Simulation summary

1. NiV2S4 [P-1], Cd substituting for V, 1 in 10: DFT-r2SCAN density of states within about 0.4 eV of the Fermi energy 0.660 states/eV per atom
2. AuCuSn3 [#2], neutral Au antisite on the Cu site, 30-atom supercell: DFT-r2SCAN density of states within about 0.4 eV of the Fermi energy 0.402 states/eV per atom